Task: estimate the HSE result for hexagonal Ni4LuB (P6/mmm) (r2SCAN lattice parameters and atomic positions).
Answer: product ρλ of resistivity and mean free path (constant mean free path, along a) 25.5 ×10⁻¹⁶ Ω m², product ρλ of resistivity and mean free path (constant mean free path, along c) 9.38 ×10⁻¹⁶ Ω m² and product ρλ of resistivity and mean free path (constant mean free path, from the conductivity's mean over directions) 16.2 ×10⁻¹⁶ Ω m²

Q: What does LAK give for monoclinic Cu8Rb3Se6 (C2/m) (r2SCAN-optimized geometry with lattice parameters b < c < a)?
A: The product ρλ of resistivity and mean free path (constant mean free path, from the conductivity's mean over directions) is 54.8 ×10⁻¹⁶ Ω m².

Task: estimate the GGA-PBEsol result for Sc3RhC4 (C2/m) (r2SCAN structure, axes c < a < b).
Answer: product ρλ of resistivity and mean free path (constant mean free path, from the conductivity's mean over directions) 38.1 ×10⁻¹⁶ Ω m²

Task: estimate the r2SCAN + SOC result for Sc3TlC (Pm-3m) (r2SCAN structure) (remark: its Fermi surface is small, so slight doping could change this greatly).
Answer: product ρλ of resistivity and mean free path (constant mean free path) 432 ×10⁻¹⁶ Ω m²

Task: estimate the RPBE result for NbRh (Pmma) (remark: not checked against measurements; the lattice has imaginary phonons at 295 K in one or more functionals).
Answer: product ρλ of resistivity and mean free path (constant mean free path, along a) 11.6 ×10⁻¹⁶ Ω m², product ρλ of resistivity and mean free path (constant mean free path, along b) 6.71 ×10⁻¹⁶ Ω m², product ρλ of resistivity and mean free path (constant mean free path, along c) 7.71 ×10⁻¹⁶ Ω m² and product ρλ of resistivity and mean free path (constant mean free path, averaged over directions) 8.23 ×10⁻¹⁶ Ω m²

Task: estimate the HSE result for tetragonal Ag2BaGe2 (I4/mmm) (r2SCAN lattice parameters and atomic positions).
Answer: product ρλ of resistivity and mean free path (constant mean free path, along a) 18.3 ×10⁻¹⁶ Ω m², product ρλ of resistivity and mean free path (constant mean free path, along c) 11.7 ×10⁻¹⁶ Ω m² and product ρλ of resistivity and mean free path (constant mean free path, from the conductivity's mean over directions) 15.4 ×10⁻¹⁶ Ω m²

Q: What does RPBE give for VIr3 (Pm-3m) (remark: not checked against measurements)?
A: The product ρλ of resistivity and mean free path (constant mean free path) is 10.7 ×10⁻¹⁶ Ω m².

Q: What does LAK give for monoclinic Ni5Ge3 (C2/c) (r2SCAN-relaxed structure, c < b < a)?
A: The product ρλ of resistivity and mean free path (constant mean free path, from the conductivity's mean over directions) is 14.1 ×10⁻¹⁶ Ω m².

Q: What does LAK give for LuRe2 (P63/mmc) (r2SCAN structure)?
A: The product ρλ of resistivity and mean free path (constant mean free path, along a) is 15.4 ×10⁻¹⁶ Ω m², the product ρλ of resistivity and mean free path (constant mean free path, along c) is 10.6 ×10⁻¹⁶ Ω m² and the product ρλ of resistivity and mean free path (constant mean free path, from the conductivity's mean over directions) is 13.4 ×10⁻¹⁶ Ω m².

Q: What does r2SCAN + SOC give for trigonal Ga3Ni2 (P-3m1) (remark: not checked against measurements)?
A: The product ρλ of resistivity and mean free path (constant mean free path, along a) is 11.7 ×10⁻¹⁶ Ω m², the product ρλ of resistivity and mean free path (constant mean free path, along c) is 18.6 ×10⁻¹⁶ Ω m² and the product ρλ of resistivity and mean free path (constant mean free path, averaged over directions) is 13.3 ×10⁻¹⁶ Ω m².

Task: estimate the GGA-PBEsol result for tetragonal Sn2Zn2Ba (P4/nmm) (r2SCAN lattice parameters and atomic positions).
Answer: product ρλ of resistivity and mean free path (constant mean free path, along a) 16.9 ×10⁻¹⁶ Ω m², product ρλ of resistivity and mean free path (constant mean free path, along c) 71.1 ×10⁻¹⁶ Ω m² and product ρλ of resistivity and mean free path (constant mean free path, from the conductivity's mean over directions) 22.7 ×10⁻¹⁶ Ω m²

Q: What does HSE give for orthorhombic GaNiLu (Pnma) (r2SCAN-optimized geometry with lattice parameters b < a < c)?
A: The product ρλ of resistivity and mean free path (constant mean free path, along a) is 13.7 ×10⁻¹⁶ Ω m², the product ρλ of resistivity and mean free path (constant mean free path, along b) is 11.7 ×10⁻¹⁶ Ω m², the product ρλ of resistivity and mean free path (constant mean free path, along c) is 25.1 ×10⁻¹⁶ Ω m² and the product ρλ of resistivity and mean free path (constant mean free path, from the conductivity's mean over directions) is 15.1 ×10⁻¹⁶ Ω m².